HSE run on model 2 of the SiO2/Si(001) interface, Si dangling bond (backed by three Si, a centre of the Pb family) near the interface, z = 1.3 Å into Si, with z = 0 at interface 2 (remark: one site in one model; this method failed its lab check) finished: 0/-1 trap level above the silicon valence band edge = 0.72 eV, separation of the Si conduction-band bottom from the 0/-1 charge-state transition level, E_CBM − ε = 0.41 eV, Fermi level above the amorphous SiO2 VBM at which charge states 0 and -1 have equal formation energy = 4.45 eV, thermodynamic transition level (0/-1), energy below the conduction band minimum of amorphous SiO2 = 3.02 eV